Simulation summary

With DFT (r2SCAN), we obtain for a dilute P solute in Ti2PtN [Cmcm] a heat of solution of P on N's site of 0.39 eV, a heat of solution of P on N's site at saturation of 2.35 eV and a change of volume by one atom of P on N's site of 12.2 Å³.
With a learned potential, on slabs that it relaxed and DFT didn't, we obtain for Ag2SiSe2S [Cmc21] a mean surface energy of the equilibrium shape, from slabs that a learned potential relaxed and DFT didn't of 0.34 J/m², a share of the equilibrium shape on its main form of face, from slabs that a learned potential relaxed and DFT didn't of 46 %, a flatness of the equilibrium shape, from slabs that a learned potential relaxed and DFT didn't of 1.67, an elongation of the equilibrium shape, from slabs that a learned potential relaxed and DFT didn't of 1.19 and a sphericity of the equilibrium shape, from slabs that a learned potential relaxed and DFT didn't of 0.83.
Calculations on LiCdInSe3 [Cm] with r2SCAN+rVV10 yield a density of 4.90 g/cm³, an energy above competing phases of 9 meV/atom and a cohesive energy of 3.20 eV/atom.
Calculations on Sc3Ga5O12 [Cm] with DFT (r2SCAN) yield a density of 4.89 g/cm³, an energy above competing phases of 11 meV/atom and a cohesive energy of 5.76 eV/atom.
With hybrid DFT (HSE06), we obtain for RuW7Si16O48 [C2] a computed band gap of 1.15 eV.
Calculations on the (10-12) surface of Sr2CaO3 [P-3m1] with DFT (r2SCAN) yield an ionization potential of 3.85 eV.
With DFT (r2SCAN), we obtain for the (320) surface of LuGaN2 [Pna21] a surface energy of 1.57 J/m².
With DFT (r2SCAN), we obtain for the (0001) surface of Cs2Zr(BO3)2 [R-3m] a surface energy of 0.07 J/m².
Calculations on Ga7Ru(BF4)8 [P1] with r2SCAN0 yield a computed least direct gap of 4.19 eV, a density of 3.01 g/cm³ and an energy above competing phases of 124 meV/atom.
Calculations on PtS [P42/m] with r2SCAN, harmonic yield a lowest optical phonon at Γ (negative if imaginary) by r2SCAN of 79 cm⁻¹, a highest phonon at Γ without the LO shift by r2SCAN of 443 cm⁻¹, a lowest phonon among the waves that double the cell (negative if imaginary) by r2SCAN of 45 cm⁻¹, a most imaginary phonon (negative, or 0 if there is none) by r2SCAN of 0 cm⁻¹, a top of the phonon spectrum by r2SCAN of 443 cm⁻¹ and a mean phonon frequency by r2SCAN of 244 cm⁻¹.
Calculations on BaCaGdBiO6 [P-1] with DFT (r2SCAN) yield a density of 6.96 g/cm³, an energy above competing phases of 40 meV/atom and a cohesive energy of 5.34 eV/atom.
Calculations on Mg2TaN3 [Cmc21] with r2SCAN+rVV10 yield a computed band gap of 3.39 eV.